DFT results

Compound & Theory & Remark & Harmonic heat capacity (100 K) [J/(g K)] & Harmonic heat capacity (150 K) [J/(g K)] & Harmonic heat capacity (200 K) [J/(g K)] & Harmonic heat capacity (250 K) [J/(g K)] & Harmonic heat capacity (300 K) [J/(g K)] & Harmonic heat capacity (400 K) [J/(g K)] \\
\hline
amorphous 34.2In$_2$O$_3$–34.9SiO$_2$–30.9SnO$_2$ (mol%) & r2SCAN+rVV10 & a learned potential made the glass & 0.175 & 0.257 & 0.322 & 0.372 & 0.410 & 0.461 \\